- reaction RuO(hfac)* → Ru(hfac)* + O* on Ru(0001), hfac: hexafluoroacetylacetonate: optB88-vdW//rev-vdW-DF2 (remark: the same calculation in rev-vdW-DF2 missed its lab check) E_a from the adsorbed reactant 0.47 eV
- SiF₂CH₃* dissociation into CH₃* and SiF₂* on Mo(110): r2SCAN+rVV10//rev-vdW-DF2 (remark: the same calculation in rev-vdW-DF2 missed its lab check) E_a from the adsorbed reactant 0.57 eV
- CH₃CHC(O)CHCHCHC* → CH₃CHC(O)CCHCHC* + H* on Ir(111): rev-vdW-DF2 (remark: this method missed its lab check) E_a from the adsorbed reactant 0.78 eV
- C–H scission of CpH* to (Cp)* and H* over the TiN(100) facet terminated by nitrogen and titanium: r2SCAN+rVV10//rev-vdW-DF2 (remark: the same calculation in rev-vdW-DF2 missed its lab check) E_a from the adsorbed reactant 0.58 eV, E_a,app (from the gas-phase reactant) -0.25 eV
- CH₃C(O)CHCHCHC* → CH₂C(O)CHCHCHC* + H* on Rh(211): rev-vdW-DF2 (remark: this method missed its lab check) E_a from the adsorbed reactant 0.67 eV
- reaction AlH2(Cp)* → AlH2* + (Cp)* on Al-terminated θ-CuAl2(001): rev-vdW-DF2 (remark: this method missed its lab check) E_a from the adsorbed reactant 0.23 eV, E_a,app (from the gas-phase reactant) -1.52 eV
- surface reaction Sc(C₂H₅)Cl₂_ads → ScCl₂_ads + C₂H₅_ads at the Al/Sc-terminated (111) surface of Al₃Sc: r2SCAN+rVV10//rev-vdW-DF2 (remark: the same calculation in rev-vdW-DF2 missed its lab check; a stray imaginary mode, so a lower structure may lie near) E_a from the adsorbed reactant 0.58 eV
- fragmentation of adsorbed Si₂H₆ into adsorbed SiH₃SiH₂ and one hydrogen adatom on the Si-terminated (111) face of C54 TiSi₂ precovered with bromine at an areal density of 8.8 atoms/nm², slab cell with a surface area of 1.36 nm²: optB88-vdW//rev-vdW-DF2 (remark: the same calculation in rev-vdW-DF2 missed its lab check on clean surfaces' barriers; the surface itself rearranges; the layer has a lower arrangement that the search missed; the search may have missed a lower arrangement of the layer; may include a further rebuilding of the surface; the layer is metastable) E_a from the adsorbed reactant 1.60 eV